At the LAK level, CaCu5-type YCu5 (remark: not checked against measurements) shows a combined area of the spin-up and spin-down Fermi surfaces of 31.8 Å⁻², an average Fermi velocity of 7.13 ×10⁵ m/s and a density of states at the Fermi level of 0.436 states/(eV atom). According to r2SCAN ΔSCF on r2SCAN+rVV10 geometries, an N atom (in C8H24N4Ta; bonded to 2 C and Ta; accepting an H bond from O; one of 4 alike) of reacted Ta(NMe2)5 (split into C8H24N4Ta (on O) and C2H6N (on Si)) on dried amorphous SiO2 surface with strained, exposed Si and a free OH density of 1.4 nm⁻² (adsorbate coverage of 0.69 per nm²) (remark: not checked against measurements; one small patch, and a learned potential made the glass; the surface is metastable, as it has a lower form; other products may be lower) has a core-level N 1s binding-energy shift (relative to N bonded to 2 C and Ta in gaseous Ta(NMe2)5, the mean over its unlike such atoms) of 0.62 eV, an initial-state part of the N 1s shift (relative to N bonded to 2 C and Ta in gaseous Ta(NMe2)5, the mean over its unlike such atoms) of 1.28 eV and a final-state (screening) part of the N 1s shift (relative to N bonded to 2 C and Ta in gaseous Ta(NMe2)5, the mean over its unlike such atoms) of -0.66 eV. At the rev-vdW-DF2 level, SiI4* → SiI3* + I* on the Si-terminated CoSi2(111) surface shows a breaking Si-I bond distance at the TS of 2.80 angstrom, a magnitude of the imaginary vibrational wavenumber at the saddle point, slab kept rigid of 31 cm-1, a net QTAIM charge on the adsorbate in the transition state of -0.23 e and a change in forward activation energy on including zero-point energy of -0.02 eV. According to r2SCAN, an O atom (bonded to 3 In and 1 Zn; 3.47 Å from the defect) at an O vacancy holding one H (charge -1; as H on metal; the missing O was bonded to 1 In, 1 Ga and 2 Zn; nearest metals Ga at 1.7 Å, Zn at 1.9 Å, In at 2.4 Å, Zn at 2.5 Å and Ga at 3.5 Å) in a-InGaZnO4 obtained at a quenching rate of 3 K ps⁻¹ (remark: not checked against measurements; a learned potential made the glass; it may ionize in a larger cell; metals trap two of the electrons, and in HSE06 such forms are almost never as stable as charge +1; without the cell's charged background, about 0.2 eV higher per unit of positive charge; with the core hole its sign may differ) has an initial-state O 1s binding energy relative to the average for oxygen in the defect-free film of -0.13 eV and an initial-state oxygen 1s core-electron binding energy minus that of the same atom without the defect of 0.04 eV. According to r2SCAN, an In atom (bonded to 5 O at 2.05 to 2.25 Å) in amorphous In-Ga-Zn oxide (In:Ga:Zn = 1:3:6) (defect-free, quenched sample 2) (remark: such values missed their lab check, which had only other elements; a learned potential made the glass; the sign means little, as η is near 1) has a ¹¹⁵In quadrupole coupling C_Q (eQV_zz/h) of 178 MHz and an electric field gradient asymmetry parameter of 0.99. According to r2SCAN+rVV10, a rearranged form of amorphous Si3N4 with NH2 and NH, after adsorbing 5.2 HCl per nm² (1.16 nm² cell) (remark: a rebuilt layer, which a real surface needn't reach; one patch of a glass that a learned potential made) has a mean Bader charge of added H bonded to 1 N of 0.45 e and a d_H-N (avg.), added H bound to 1 N of 1.032 angstrom. According to rev-vdW-DF2//r2SCAN+rVV10, atomic S adsorbed on hydroxylated monoclinic ZrO2(-111) (bridging OH: 4.5 nm⁻²) (0.75 adsorbates per nm²) (remark: not checked against measurements) has a binding energy to the surface (negative if bound) of -2.42 eV. According to RPBE ΔSCF on r2SCAN+rVV10 geometries, a surface Ti atom (bonded to H and 7 Si, and to Si of the adsorbate; 0.1 Å above the adsorbate-free surface's top heavy atom) beside intact adsorbed SiH4 on bare C54-TiSi2(001) (coverage 0.64 per nm²) (remark: its lab check passed, but had no case like this; the thin slab distorts; the surface is metastable, as it has a lower form) has a Ti 2p3/2 core-level shift with respect to the substrate line of 0.49 eV.